## amorphous InGaZnO4 of low density (5.53 g/cm³), O atom (bonded to 2 In and 2 Zn; 2.53 Å from the defect) at an O vacancy (charge 0; the missing O was bonded to 2 In and 2 Zn; nearest metals In at 1.6 Å, In at 1.9 Å, Zn at 2.4 Å, Zn at 3.1 Å and Ga at 3.6 Å)
r2SCAN results
remark: such values missed their lab check; a learned potential made the glass
¹⁷O C_Q: -1.47 MHz
quadrupolar asymmetry: 0.79